Simulation summary

- Ba2Bi2O5 (P4/mmm), holes: r2SCAN + spin-orbit coupling (remark: The undoped crystal's own electrons and holes change the coefficient by 10 μV/K or more up to 10²⁰ per cm³ at 300 K, up to 10²⁰ at 600 K and up to 10²⁰ at 900 K, and the second set's often at heavier doping and lower temperature too. Those values, of which some even have their sign reversed, hang on the overlap, and on giving electrons and holes the same relaxation time. r2SCAN can close a real gap. HSE06 gives these bands no gap) maximum power factor divided by relaxation time at room temperature 0.68 ×10¹⁰ W/(m K² s), maximum power factor divided by relaxation time at 600 K 2.4 ×10¹⁰ W/(m K² s), maximum power factor divided by relaxation time at 900 K 5.0 ×10¹⁰ W/(m K² s)
- ordered Hf0.5Ti0.5O2 (I41md): r2SCAN refractive index n⊥ for polarisation normal to c 2.306, refractive index for light polarized along the c axis 2.463; vs measured: Hf0.5Ti0.5O2 (orthorhombic, Pbcn): refractive index 2.2 (film, at 550 nm, annealed, XPS Hf:Ti 0.38:0.62), refractive index 2.08 (film, at 550 nm, as deposited, XPS Hf:Ti 0.48:0.52)
- Bi2Te (P-3m1): r2SCAN+rVV10 phonon free energy at 50 K 12 meV/atom, phonon free energy at 100 K 1 meV/atom, phonon free energy at 200 K -36 meV/atom, phonon free energy at 298 K -85 meV/atom, phonon free energy at 600 K -279 meV/atom, phonon free energy at 1000 K -598 meV/atom
- ordered Ba0.5Sr0.5AgAs (P-3m1): r2SCAN+rVV10 average phonon frequency of the Ba atoms 86 cm⁻¹, average phonon frequency of the Sr atoms 108 cm⁻¹, average phonon frequency of the Ag atoms 96 cm⁻¹, average phonon frequency of the As atoms 135 cm⁻¹
- rock salt SnS, holes: r2SCAN + spin-orbit coupling (remark: The undoped crystal's own electrons and holes change the coefficient by 10 μV/K or more up to 10¹⁹ per cm³ at 300 K, up to 10²⁰ at 600 K and up to 10²⁰ at 900 K, and the second set's often at heavier doping and lower temperature too. Those values, of which some even have their sign reversed, hang on the gap, and on giving electrons and holes the same relaxation time. r2SCAN usually makes a gap too narrow. HSE06 gives these bands a gap of 0.15 eV) thermoelectric power (TEP) at 600 K with doping of 1e+18 per cubic centimetre -25 μV/K, thermoelectric power (TEP) at 600 K with doping of 1e+19 per cubic centimetre 37 μV/K, thermoelectric power (TEP) at 600 K with doping of 1e+20 per cubic centimetre 136 μV/K, thermoelectric power (TEP) at 600 K with doping of 1e+21 per cubic centimetre 68 μV/K
- NiTi2O5 (Cmcm), T/K = 300: r2SCAN+U frequency at 50% cumulative lattice thermal conductivity 69 cm⁻¹, frequency at 90% cumulative lattice thermal conductivity 232 cm⁻¹
- K2Pb2Ge2O7 (P-3): r2SCAN average phonon frequency of the K atoms 120 cm⁻¹, average phonon frequency of the Pb atoms 90 cm⁻¹, average phonon frequency of the Ge atoms 294 cm⁻¹, average phonon frequency of the O atoms 414 cm⁻¹
- CuAuAl2Se4 (I-42m): r2SCAN high-frequency edge of the phonon DOS 400 cm⁻¹, highest zone-centre LO frequency 400 cm⁻¹, first moment of the normalized phonon density of states 172 cm⁻¹, Debye temp. (from avg. phonon frequency) 330 K, widest gap in the phonon density of states 95 cm⁻¹, E_ZPE 32.0 meV/atom